Calculated properties

At the ωB97M-V//ωB97X-D3(BJ) level, the gas-phase dissociation AsH2(OiPr)⁻ → AsH2 + OiPr⁻ (remark: not checked against measurements; the ion is at best metastable) shows a 0 K dissociation energy of 0.77 eV.
According to ωB97M-V//ωB97X-D3(BJ), the gas-phase dissociation SiF(OH)⁻ → SiF⁻ + OH (remark: not checked against measurements; more diffuse functions might bind the anion more; the ion is at best metastable) has a 0 K dissociation energy of 4.66 eV.
At the ωB97M-V//ωB97X-D3(BJ) level, the gas-phase dissociation WH2Cl2⁻ → WHCl2 + H⁻ (remark: not checked against measurements) shows a 0 K dissociation energy of 3.97 eV.
According to ωB97M-V//ωB97X-D3(BJ), AsOF2⁺ → F⁺ + AsOF in the gas phase (remark: not checked against measurements) has a 0 K dissociation energy of 8.82 eV.
According to ωB97M-V//ωB97X-D3(BJ), the gas-phase dissociation MoCp2Me⁺ → MoCp2 + CH3⁺ (remark: not checked against measurements; a ground state's spin is unsure) has a 0 K dissociation energy of 5.68 eV.
According to ωB97M-V//ωB97X-D3(BJ), the unimolecular decomposition PdOBr⁻ → O + PdBr⁻ in vacuum (remark: not checked against measurements) has a 0 K dissociation energy of 3.44 eV.
According to ωB97M-V//ωB97X-D3(BJ), the gas-phase dissociation MoO3⁻ → MoO2⁻ + O (remark: not checked against measurements) has a 0 K dissociation energy of 6.86 eV.
According to ωB97M-V//ωB97X-D3(BJ), SiCl2(PH3)⁻(g, loosely bound complex) → SiCl2⁻(g) + PH3(g) (remark: not checked against measurements) has a 0 K dissociation energy of 0.16 eV.
At the ωB97M-V//ωB97X-D3(BJ) level, the gas-phase dissociation n-C3F7OCF=CF2⁻ → CF3CF2CFOCFCF2 + F⁻ (parent molecule: perfluoro(propyl vinyl ether)) (remark: not checked against measurements) shows a 0 K dissociation energy of 2.29 eV.
At the ωB97M-V//ωB97X-D3(BJ) level, the unimolecular decomposition InH2(NiPr2)⁻ → H + InH(NiPr2)⁻ in vacuum (remark: not checked against measurements) shows a 0 K dissociation energy of 1.82 eV.
According to ωB97M-V//ωB97X-D3(BJ), the gas-phase dissociation GeF4(OH2)⁻ (in loosely held pieces) → GeF3(OH2)⁻ (as loosely held pieces) + F (remark: not checked against measurements) has a 0 K dissociation energy of 2.81 eV.
According to ωB97M-V//ωB97X-D3(BJ), the gas-phase dissociation IrCp⁺ → Ir + Cp⁺ (remark: not checked against measurements; includes a large, rough spin-orbit shift) has a 0 K dissociation energy of 4.82 eV.
At the ωB97M-V//ωB97X-D3(BJ) level, the gas-phase dissociation SnMe3(NSi2H6)⁺ → SnMe2(NSi2H6) + CH3⁺ (remark: not checked against measurements) shows a 0 K dissociation energy of 4.39 eV.
At the ωB97M-V//ωB97X-D3(BJ) level, the gas-phase dissociation CoEt(CO)3⁺ → Co(CO)3⁺ + C2H5 (remark: not checked against measurements; far from the other functionals; the double hybrid and the other functionals disagree) shows a 0 K dissociation energy of 1.73 eV.
According to ωB97M-V//ωB97X-D3(BJ), the gas-phase dissociation hmds⁻ → (CH3)2SiNSi(CH3)3 + CH3⁻ (parent molecule: bis(trimethylsilyl)aminyl radical) (remark: not checked against measurements) has a 0 K dissociation energy of 4.16 eV.
At the ωB97M-V//ωB97X-D3(BJ) level, the gas-phase dissociation GePhCl3⁻ → GeCl3⁻ + Ph (remark: not checked against measurements) shows a 0 K dissociation energy of 1.20 eV.
At the ωB97M-V//ωB97X-D3(BJ) level, the gas-phase dissociation ZnCl(OAc)⁺ (rearranged) → ZnCl + OAc⁺ (rearranged) (remark: not checked against measurements) shows a 0 K dissociation energy of 1.74 eV.
At the ωB97M-V//ωB97X-D3(BJ) level, the gas-phase dissociation BCl2(NHMe)⁺ → BCl2 + NHMe⁺ (rearranged) (remark: not checked against measurements) shows a 0 K dissociation energy of 1.93 eV.
According to ωB97M-V//ωB97X-D3(BJ), the gas-phase dissociation HfMeF3⁺ → HfMeF2⁺ + F (remark: not checked against measurements) has a 0 K dissociation energy of 4.35 eV.
According to ωB97M-V//ωB97X-D3(BJ), the gas-phase dissociation Ru(EtCp)⁻ → Ru + EtCp⁻ (remark: not checked against measurements; a ground state's spin is unsure; an atom's spin-orbit lowering may be too small) has a 0 K dissociation energy of 1.99 eV.
According to ωB97M-V//ωB97X-D3(BJ), the gas-phase dissociation SnH2Br⁺ → SnH2⁺ (as loosely held pieces) + Br (remark: not checked against measurements) has a 0 K dissociation energy of 2.26 eV.
At the ωB97M-V//ωB97X-D3(BJ) level, the gas-phase dissociation In(CH2tBu)Cl2⁻ → In(CH2tBu)Cl + Cl⁻ (remark: not checked against measurements) shows a 0 K dissociation energy of 2.00 eV.
At the ωB97M-V//ωB97X-D3(BJ) level, the gas-phase dissociation SiCl2(py)⁻ → SiCl(py) + Cl⁻ (py: pyridine) (remark: not checked against measurements) shows a 0 K dissociation energy of 1.82 eV.
According to ωB97M-V//ωB97X-D3(BJ), the gas-phase dissociation ZnMe(NEtMe)⁺ → ZnMe + NEtMe⁺ (rearranged) (remark: not checked against measurements) has a 0 K dissociation energy of 0.93 eV.